- YCo2As2 (space group P4/nmm): r²SCAN electric field gradient Vzz at Y -0.57 ×10²¹ V/m², EFG asymmetry (Y) 0.00
- Cu₄Ge₄Ta₅ (space group I4/m, #87): r²SCAN electric field gradient Vzz at Cu -0.94 ×10²¹ V/m², EFG asymmetry (Cu) 0.27, absolute value of eQV_zz/h at the copper nucleus 5.01 MHz, maximum copper nuclear quadrupole resonance (NQR) frequency 2.53 MHz, electric field gradient Vzz at Ge 2.55 ×10²¹ V/m², EFG asymmetry (Ge) 0.06